First-principles data

Ac$_2$MgN$_2$I$_2$ (space group I4/mmm, #139); r2SCAN+SOC; spin splitting of the valence band: 0.00 meV; spin-splitting parameter α of the valence band: 0.00 eV Å; conduction band spin-splitting energy: 0.00 meV; CB spin-splitting coefficient α: 0.00 eV Å
CsYI4 (space group C2/c); r2SCAN+SOC; spin splitting of the valence band: 0.00 meV; spin-splitting parameter α of the valence band: 0.00 eV Å; conduction band spin-splitting energy: 0.00 meV; CB spin-splitting coefficient α: 0.00 eV Å
Li$_5$GaGe$_2$O$_8$ (space group P2$_1$, #4); r2SCAN+SOC; spin splitting of the valence band: 0.00 meV; conduction band spin-splitting energy: 0.00 meV
Mg$_2$ZnP$_2$ (space group P3m1, #156); r2SCAN+SOC; spin splitting of the valence band: 0.00 meV; conduction band spin-splitting energy: 0.00 meV